r2SCAN+rVV10 gives a surface O atom (bonded to 2 Ga, and to Mg of the adsorbate; 1.8 Å below the adsorbate-free surface's top heavy atom) beside the adsorbed product of the step O-H* + MgCp2 → O-Mg(C5H5)* + CpH on hydroxylated β-Ga2O3(010), with 5.8 terminal OH and 5.8 bridging OH per nm² (coverage 0.73 per nm²) (remark: the product may have lower forms) an O-Ga bond length (min) of 1.80 Å, a max. O-Ga bond distance of 1.88 Å and an oxygen–magnesium bond distance to the adsorbate of 1.98 Å.